First-principles data

According to GGA-PBEsol, AlW (P6₃/mmc) has a product of resistivity and electron mean free path in the ab plane of 7.393 10⁻¹⁶ Ω m² and a ρ0 × λ (∥ c) of 7.292 10⁻¹⁶ Ω m².